First-principles data

Within PET-OMat-S (machine-learned potential), LaRuGe3 in I4mm is found to have a volume per atom of 20.4 Å^3/atom. orthorhombic Hf₃Ni₂IrCu₃Al₃ in Imm2, orthorhombic was studied in r²SCAN, where its volume per atom equals 14.5 Å^3/atom. Within LDA, zincblende beryllium sulfide in F4̄3m, cubic is found to have a volume per atom of 13.8 Å^3/atom. Within r²SCAN+SOC, BaMgZrSe4 in P4/nbm is found to have a volume per atom of 32.6 Å^3/atom.